Simulation summary

crystal; space group; case; method; remark; result
fluorinated MgO(111), with 13.1 bridging F per nm², after adsorbing 4.4 HF per nm²; -; removal of one surface atom as MgF2(g), 0.92 nm² cell; rev-vdW-DF2//r2SCAN+rVV10; "not checked against measurements; a rebuilt layer, which a real surface needn't reach; an upper bound"; lowest-energy removal cost among the sites examined, any ligands taken off the surface 4.61 eV
amorphous In-Ga-Zn oxide (In:Ga:Zn = 1:4:1); -; "Ga atom (bonded to 4 O; 3.74 Å from the defect) at an O vacancy (charge +2; the missing O was bonded to 3 Ga; nearest metals Ga at 1.6 Å, Ga at 2.3 Å, Ga at 3.0 Å, Ga at 3.2 Å and Ga at 3.3 Å)"; r²SCAN; "not checked against measurements; a learned potential made the glass; includes a lasting rearrangement of the glass; without the cell's charged background, about 0.2 eV higher per unit of positive charge; with the core hole its sign may differ"; "initial-state Ga 1s core-level binding energy shift relative to the Ga average in the defect-free film 0.37 eV; initial-state contribution to the Ga 1s binding energy shift, referenced to the same atom with no defect present 0.01 eV"
reaction IrCp(CO)2* → Ir(CO)2* + (Cp)* on Ir(211) precovered with 1.6 (Cp) per nm²; -; lateral cell area: 1.82 nm²; r2SCAN+rVV10//rev-vdW-DF2; "the same calculation in rev-vdW-DF2 missed its lab check on clean surfaces' barriers; no saddle, and the path may rise further"; "maximum energy along the proposed reaction path, relative to the adsorbed reactant 0.11 eV; apparent barrier along the proposed path, referenced to the gas-phase reactant -5.05 eV"
gallium nitride; -; phosphorus-manganese pair (P_N–Mn_Ga), charge +2, spin 1, about C3v symmetry, nucleus: Mn with 3 N at 1.80 Å and 1 P at 2.16 Å, part of the defect and with the most spin; PBEsol on HSE06 geometries; not checked against measurements; ⁵⁵Mn quadrupole coupling constant CQ 8.76 MHz
gas-phase conversion of GeH2Cl2 to GeH3Cl via protonolysis by H2 with release of HCl; -; -; transition-state theory with Eckart tunneling on PBE0-D3(BJ)//ωB97X-D3(BJ); the same calculation in ωB97M-V missed its lab check on rates; "base-10 logarithm of the limiting high-pressure rate constant k∞ in cm³ molecule⁻¹ s⁻¹ at 100 °C -38.3; base-10 logarithm of the limiting high-pressure rate constant k∞ in cm³ molecule⁻¹ s⁻¹ at 200 °C -32.7; base-10 logarithm of the limiting high-pressure rate constant k∞ in cm³ molecule⁻¹ s⁻¹ at 300 °C -29.0; base-10 logarithm of the limiting high-pressure rate constant k∞ in cm³ molecule⁻¹ s⁻¹ at 400 °C -26.4"
monolayer of WS2; -; one impact of a neutral 5 eV Cl atom, incident along the normal, aimed at a point 0.1 Å from the highest W atom, on a line that passes 1.77 Å from S at the top and 1.80 Å from S at the top, slab at 0 K, depths below the host's highest atom, negative above it; r2SCAN molecular dynamics; one trajectory, not a mean; "slab KE at t = 95.7 fs 1.58 eV; slab KE at t = 113.1 fs 1.45 eV; slab KE at t = 130.5 fs 1.27 eV; slab KE at t = 148.6 fs 1.89 eV; slab KE at t = 190.2 fs 1.39 eV"
reaction Al(CH3CH(CH2)CH3)3(g) + Ru(dmbd)(CO)3(g) → RuAl(s) + dmbd(g) + 3 CH3C(CH2)CH3(g) + 3 CO(g) + 3/2 H2(g); -; dmbd: 2,3-dimethylbutadiene; RPBE//rev-vdW-DF2; this method missed its lab check, putting depositions too far uphill; "reaction energy (electronic) 2.59 eV; reaction free energy ΔG(T = 200 °C, pi = 1 bar for each gas) -2.59 eV; reaction free energy ΔG(T = 300 °C, pi = 1 bar for each gas) -3.53 eV; reaction free energy ΔG(T = 400 °C, pi = 1 bar for each gas) -4.48 eV"
amorphous phase of In-Ga-Zn-O with 1:3:6 cation stoichiometry; -; "Zn atom (with a share of the trapped electrons; neighbours O at 1.94, 1.99 and 2.01 Å; nearest metal In at 2.61 Å; 2.53 Å from the defect) at an O vacancy holding one H (charge -1; as H on metal; the missing O was bonded to 1 Ga and 2 Zn; nearest metals Ga at 1.8 Å, Zn at 1.9 Å, Zn at 2.5 Å, Ga at 2.9 Å and Zn at 3.4 Å)"; HSE06 on r2SCAN geometries; "such values missed their lab check; a learned potential made the glass; it may ionize in a larger cell; metals trap two of the electrons, and in HSE06 such forms are almost never as stable as charge +1"; "⁶⁷Zn quadrupolar coupling constant C_Q -18.9 MHz; asymmetry ηQ of the quadrupole coupling tensor 0.61"
Hf2Si2O5N2 glass; -; one He atom, at one cell's bottleneck, in a ring of 2 Hf, 2 Si, 2 N and 2 O atoms, centred 1.84 Å from the nearest atom of the undisturbed glass, closest contact He to O 2.06 Å; rev-vdW-DF2 on r2SCAN+rVV10 geometries; "not checked against measurements; a learned potential made the glass"; permeation barrier (highest point on the lowest-barrier path through the glass, relative to the free gas) 1.67 eV
gas-phase insertion NbH3Cp2 + SiF2 → NbH2(SiHF2)Cp2; -; -; ωB97M-V//ωB97X-D3(BJ); -; "Eckart transmission coefficient for the highest-energy transition state at 100 °C 1; Eckart transmission coefficient for the highest-energy transition state at 200 °C 1; Eckart transmission coefficient for the highest-energy transition state at 300 °C 1; Eckart transmission coefficient for the highest-energy transition state at 400 °C 1"
monoclinic hafnia; P21/c, monoclinic; copper-zirconium pair (Cu_i–Zr_Hf), charge +2, spin 1/2, about C1 symmetry, nucleus: Zr with 7 O at 2.04 to 2.26 Å, part of the defect, 3.8 Å from the atom with the most spin; r2SCAN on HSE06 geometries; "hardly checked against measurements for such a metal; the isotropic part is numerically unsure by about 3 MHz; the isotropic part lacks core polarization; in a test radical the isotropic part was over 25% off the all-electron value"; ⁹¹Zr Fermi contact term A_iso -1.39 MHz
gaseous CoH(CO)3; -; name: tricarbonylhydridocobalt; binary-encounter-Bethe (BEB) theory on Hartree-Fock orbitals with an ωB97M-V threshold; "not checked against measurements; its ionization threshold is unsure"; "Maxwellian electron-impact ionization rate coefficient at Te = 2 eV 2.7e-16 m³/s; Maxwellian electron-impact ionization rate coefficient at Te = 3 eV 1.7e-15 m³/s; Maxwellian electron-impact ionization rate coefficient at Te = 5 eV 1e-14 m³/s; Maxwellian electron-impact ionization rate coefficient at Te = 10 eV 5.8e-14 m³/s"